TiN (100), bare, reaction LaCp3 → C15H14La* + H* (by C-H scission, on the surface's metal atoms; LaCp3 = tris(cyclopentadienyl)lanthanum) at a full inhibitor layer of aniline (bound by aniline → C6H6N* + ½ H2; 4.5 per nm²), supercell area of 1.78 nm² by rev-vdW-DF2//r2SCAN+rVV10 (remark: not checked against measurements; its electronic state is in doubt; other bonds change too) → reaction barrier from the adsorbed state 3.12 eV